Cu2HgGeS2Te2 (space group C2) (-1% biaxial strain in the (010) plane) was studied in r²SCAN (remark: doubtful: the gap is so narrow that the bands may be crossed or inverted), where its calculated band-gap energy equals 0.05 eV. Within r²SCAN, ordered CaGaAlSe<sub>1.5</sub>S<sub>2.5</sub> (space group P1, triclinic) is found to have a crystallographic density D<sub>x</sub> of 3.309 g/cc, an average nearest-neighbor distance of 2.367 Å, a cell parameter a of 6.930 Å, a b-axis lattice constant of 6.932 Å, a unit-cell parameter c of 7.623 Å and an average distance between S and its 2 nearest neighbours of 2.288 Å.